DFT results

Q: What does DFT (r2SCAN) give for the (0001) surface of Al7Au3Sm in R-3c (terminated by a half layer of Sm over 3 Al)?
A: The outer atoms move out from slab middle (Sm) is -0.14 Å.

Q: What does r2SCAN+rVV10 give for the (100) surface of ordered Mg0.2Hg0.8Te in I-4m2 (terminated by MgHg4Te5 over MgHg4Te5)?
A: The outer atoms move out from slab middle (Mg) is -0.55 Å and the outer atoms move out from slab middle (Hg) is -0.63 Å.